Calculated properties

- amorphous SiBCN containing 8 atomic percent hydrogen (modeled as Si<sub>28</sub>B<sub>24</sub>N<sub>54</sub>C<sub>8</sub>H<sub>10</sub>), reaction Si-N + HBr → Si-Br + H-N of one molecule with one Si-N bond, at one 1.67 Å bond picked as typical, with the attacked Si bonded to 3 N and 1 C, and the leaving N to 3 Si at angles of 124° and 140° to the bond: transition-state theory on r²SCAN+rVV10 (remark: not checked against measurements; the glass is a bond-switching model; other bonds change too; this glass's gap and easiest reactions may be those of defects; may be several orders of magnitude too high; the attacked bond doesn't fully break; no tunnelling or back reaction) intrinsic rate constant at 25 °C with the molecule in place at the bond (log10 of the value in s⁻¹) 10.9, log10 of the reaction rate per bond in s⁻¹ at 25 °C, in equilibrium with the gas at 1 bar -111.1
- reaction Ni(Me-amd)2(g) + 4 H2O2(g) → Ni(s) + 4 CO2(g) + 4 HCN(g) + 11 H2(g), Me-amd: N,N'-dimethylacetamidinate: rev-vdW-DF2 (remark: this method missed its lab check, putting depositions too far uphill) electronic energy of reaction -3.42 eV, reaction Gibbs energy at 200 °C with all gaseous species at partial pressures of 1 bar -14.41 eV, reaction Gibbs energy at 300 °C with all gaseous species at partial pressures of 1 bar -16.18 eV, reaction Gibbs energy at 400 °C with all gaseous species at partial pressures of 1 bar -17.98 eV
- alpha-quartz silica in P3<sub>2</sub>21, No. 154, Ga<sub>Si</sub>–Zr<sub>Si</sub> complex, charge 0, spin 1/2, about C1 symmetry, nucleus: Si with 4 O at 1.60 to 1.62 Å, 3.46 Å from the atom with the most spin: DD-PBE0 on HSE06 geometries (remark: HSE06, which gave the structure, may spread the hole too far; the isotropic part lacks core polarization) isotropic part of the ²⁹Si hyperfine tensor 4.44 MHz, A<sub>dip</sub>(²⁹Si) (A∥ = A<sub>iso</sub> + 2A_dip) -0.44 MHz
- amorphous InGaZnO_x (In/Ga/Zn molar ratio 3/2/1), O atom (bonded to 2 In and 1 Ga at 1.90 to 2.20 Å), defect-free, quenched sample 7: DFT (r2SCAN) (remark: such values missed their lab check; a learned potential made the glass; the sign means little, as η is near 1) oxygen-17 quadrupolar coupling C_Q 5.16 MHz, asymmetry η<sub>Q</sub> of the quadrupole coupling tensor 0.92
- bilayer of H-MoSeTe (Se-Mo-Te from the bottom) on H-MoSeTe (Te-Mo-Se from the bottom) sliding from AbA BcB to AbA CaC stacking, sites lettered from the bottom, anions in capitals: rev-vdW-DF2 (remark: not checked against measurements) cell parameter a (kept at the isolated-layer value) 3.409 angstrom, change in the potential step ΔV = V(vacuum above) − V(vacuum below) 150.8 mV, switchable vertical polarization in 2D (half the absolute difference in areal dipole density between the two states) 0.668 pC/m, C11 component of the monolayer's 2D stiffness tensor 101.2 N/m, C12 component of the monolayer's 2D stiffness tensor 21.3 N/m
- MoP (molybdenum phosphide) in P-6m2, No. 187, vacancy-mediated migration of chromium, on Mo's site, paired with a vacancy of Mo: PBEsol on r²SCAN geometries (remark: not checked against measurements; activation energies built on it missed their lab check) migration barrier within the (001) plane 4.10 eV, upper limit on the migration energy for diffusion in all three dimensions 5.65 eV, E<sub>saddle</sub>,max (solute hops) − E<sub>min</sub> (solute–vacancy pair) 2.78 eV
- a single Ta adatom at an A step (with a square microfacet) of Cu(111): transition-state theory on r²SCAN+rVV10 (remark: this method missed its lab check on barriers; the adatom is metastable, as it's lower once it enters or rearranges the surface; functionals disagree on its spin) per-path rate constant for hopping along the foot of the step at 25 °C 1.4e+07 s⁻¹, per-path rate constant for hopping along the foot of the step at 100 °C 1.5e+08 s⁻¹, per-path rate constant for hopping along the foot of the step at 250 °C 2.4e+09 s⁻¹, per-path rate constant for hopping along the foot of the step at 400 °C 1.1e+10 s⁻¹
- bulk GaAs (F-43m) in which Sn substitutes for 6.25% of the As (N_Sn = 1.4×10²¹ cm⁻³), periodic array of neutral dopants, at the undoped r2SCAN lattice, no spin-orbit coupling: LAK on r²SCAN geometries (remark: not checked against measurements) number of free holes per dopant atom 1